crystal & symmetry & theory & remark & result \\
\hline
KV3Te3 & P-1 & r2SCAN+rVV10 & - & total magnetic moment per atom 0.0 μ_B/atom \\
MnRuIrSi & F-43m & r2SCAN & the crystal is unstable & reaction energy for releasing solid Mn 0.45 eV per Mn atom \\